Q: What does PBEsol+DMFT give for TaV2Si6 [C222, No. 21] (-1.5% biaxial strain in the (001) plane)?
A: The largest lasting moment of a d shell in the paramagnet is 0.189 μB, the largest instantaneous moment of a d shell is 1.833 μB and the mass enhancement of the quasiparticles is 1.161.

Q: What does PBEsol+DMFT give for TaRh2 [Cmmm]?
A: The largest lasting moment of a d shell in the paramagnet is 0.050 μB, the largest instantaneous moment of a d shell is 1.256 μB and the mass enhancement of the quasiparticles is 1.088.

Task: estimate the PBEsol+DMFT result for La2FeO4 [I4/mmm, No. 139].
Answer: largest lasting moment of a d shell in the paramagnet 3.589 μB and largest instantaneous moment of a d shell 3.658 μB

Q: What does PBEsol+DMFT give for CrTiF6 [R-3]?
A: The largest lasting moment of a d shell in the paramagnet is 2.952 μB and the largest instantaneous moment of a d shell is 3.015 μB.

Task: estimate the PBEsol+DMFT result for YNi2TaO6 [R3] (on the lattice of ScNi2TaO6).
Answer: largest lasting moment of a d shell in the paramagnet 1.853 μB and largest instantaneous moment of a d shell 1.901 μB

Q: What does PBEsol+DMFT give for Ag2TlFeS4 [I-4, No. 82]?
A: The largest lasting moment of a d shell in the paramagnet is 3.271 μB and the largest instantaneous moment of a d shell is 3.379 μB.

Q: What does PBEsol+DMFT give for Hf2MnPt9 [P4/mmm, No. 123]?
A: The largest lasting moment of a d shell in the paramagnet is 4.190 μB and the largest instantaneous moment of a d shell is 4.264 μB.

Task: estimate the PBEsol+DMFT result for WMoS4 [Cm, No. 8].
Answer: largest lasting moment of a d shell in the paramagnet 0.035 μB and largest instantaneous moment of a d shell 1.720 μB

Q: What does PBEsol+DMFT give for Os4FeGa5 [P4/mmm, No. 123]?
A: The largest lasting moment of a d shell in the paramagnet is 0.898 μB, the largest instantaneous moment of a d shell is 1.919 μB and the mass enhancement of the quasiparticles is 1.399.

Task: estimate the PBEsol+DMFT result for MgNi4Ga3 [R-3m] (at 2 GPa).
Answer: largest lasting moment of a d shell in the paramagnet 0.050 μB, largest instantaneous moment of a d shell 0.959 μB and mass enhancement of the quasiparticles 1.220

Task: estimate the PBEsol+DMFT result for HfPdNiAl [P-6m2].
Answer: largest lasting moment of a d shell in the paramagnet 0.045 μB, largest instantaneous moment of a d shell 1.014 μB and mass enhancement of the quasiparticles 1.067

Q: What does PBEsol+DMFT give for BaCaMnO4 [I4mm]?
A: The largest lasting moment of a d shell in the paramagnet is 2.928 μB and the largest instantaneous moment of a d shell is 3.136 μB.

Task: estimate the PBEsol+DMFT result for Co2MnNi6 [C2/m, No. 12].
Answer: largest lasting moment of a d shell in the paramagnet 3.358 μB and largest instantaneous moment of a d shell 3.564 μB

Q: What does PBEsol+DMFT give for Ti9In2GaN3 [P-3m1, No. 164]?
A: The largest lasting moment of a d shell in the paramagnet is 0.279 μB, the largest instantaneous moment of a d shell is 1.618 μB and the mass enhancement of the quasiparticles is 1.327.

Q: What does PBEsol+DMFT give for MoWRu2Co4 [Amm2, No. 38]?
A: The largest lasting moment of a d shell in the paramagnet is 0.244 μB, the largest instantaneous moment of a d shell is 1.769 μB and the mass enhancement of the quasiparticles is 1.420.

Q: What does PBEsol+DMFT give for cubic perovskite BaFeO3 (-1.2% uniaxial strain along [111])?
A: The largest lasting moment of a d shell in the paramagnet is 3.800 μB and the largest instantaneous moment of a d shell is 3.957 μB.

Q: What does PBEsol+DMFT give for Sr2Cu2O5 [Pbam, No. 55] (-1% uniaxial strain along [001])?
A: The largest lasting moment of a d shell in the paramagnet is 0.031 μB, the largest instantaneous moment of a d shell is 0.862 μB and the mass enhancement of the quasiparticles is 1.157.

Q: What does PBEsol+DMFT give for Ru3Rh2Co2 [R-3m, No. 166]?
A: The largest lasting moment of a d shell in the paramagnet is 0.684 μB, the largest instantaneous moment of a d shell is 1.641 μB and the mass enhancement of the quasiparticles is 1.607.

Task: estimate the PBEsol+DMFT result for Mg7MnO8 [P4/mmm] (-0.5% uniaxial strain along [110]).
Answer: largest lasting moment of a d shell in the paramagnet 4.815 μB and largest instantaneous moment of a d shell 4.833 μB

Q: What does PBEsol+DMFT give for Zr2CrWTa4C8 [P-1] (+3% biaxial strain in the (001) plane)?
A: The largest lasting moment of a d shell in the paramagnet is 2.041 μB and the largest instantaneous moment of a d shell is 2.646 μB.

Q: What does PBEsol+DMFT give for SrPdMnGe2 [I-4m2, No. 119]?
A: The largest lasting moment of a d shell in the paramagnet is 3.008 μB and the largest instantaneous moment of a d shell is 3.291 μB.

Q: What does PBEsol+DMFT give for LuCoF5 [C2/c]?
A: The largest lasting moment of a d shell in the paramagnet is 2.927 μB and the largest instantaneous moment of a d shell is 2.940 μB.

Task: estimate the PBEsol+DMFT result for VCo6Ge [P4/mmm] (-1.5% biaxial strain in the (001) plane).
Answer: largest lasting moment of a d shell in the paramagnet 0.717 μB, largest instantaneous moment of a d shell 1.845 μB and mass enhancement of the quasiparticles 1.716

Q: What does PBEsol+DMFT give for Fe6GaAl [P4/mmm, No. 123]?
A: The largest lasting moment of a d shell in the paramagnet is 1.767 μB and the largest instantaneous moment of a d shell is 2.315 μB.